First-principles data

extra O atom at an interstitial site near the amorphous Al2O3/amorphous InGaZnO4 interface, z = 4.4 Å into a-InGaZnO4 (z = 0 at interface 1), nearest bonded atoms 2 O at q = +2, 2 Ga and 1 Zn at q = -2 by TASK (remark: one site in one model; a metastable level in HSE06; the glass itself may hold the carrier; the defect moves or rebonds away from this site; not converged with the cell's size; the same calculation in HSE06 missed its lab check) -> transition level above valence band of amorphous InGaZnO4 (0/-1) 0.70 eV
near-interfacial V_O in model 2 of an amorphous SiO2/InGaZnO4 bilayer, both layers amorphous, z = 1.7 Å into amorphous SiO2, with z = 0 at interface 1 by HSE06 (remark: one site in one model; one charge is only metastable; includes a wider rearrangement of the stack; this method missed its lab check) -> transition level above valence band of amorphous InGaZnO4 (0/-1) 3.98 eV
extra O atom at an interstitial site near the amorphous HfO2/amorphous InGaZnO4 interface, distance 3.8 Å into a-HfO2 from interface 1, bonding: 3 Hf (q = +2), 1 Ga + 2 Hf + 1 In (q = -2) by HSE06 (remark: one site in one model; a metastable level; the defect moves or rebonds away from this site; its depth differs with its charge; this method missed its lab check) -> transition level above valence band of amorphous InGaZnO4 (-1/-2) 1.08 eV, transition level below conduction band of amorphous InGaZnO4 (-1/-2) 1.55 eV, transition level above valence band of amorphous HfO2 (-1/-2) 0.77 eV, transition level below conduction band of amorphous HfO2 (-1/-2) 4.79 eV